Si0.5Ge0.5(100), with OH on each dimer's Si and H on its Ge, on alternate sides of the row, recoil ejection of Si(OH) from the surface, kick along the outward normal to the group Si(OH) as a whole, which has 2 Si-Ge and 1 Si-Si bonds to the surface and whose Si lies 2.13 Å below the highest atom, 1.22 nm² cell at 0 K, one trajectory after a recoil of 8.098 eV | r2SCAN molecular dynamics | normal component of the Si(OH) kinetic energy after 8.8 fs: 7.16 eV | normal component of the Si(OH) kinetic energy after 19.3 fs: 5.00 eV | normal component of the Si(OH) kinetic energy after 31.3 fs: 3.16 eV | normal component of the Si(OH) kinetic energy after 46.3 fs: 2.35 eV | normal component of the Si(OH) kinetic energy after 62.8 fs: 1.84 eV | normal component of the Si(OH) kinetic energy after 80.8 fs: 1.38 eV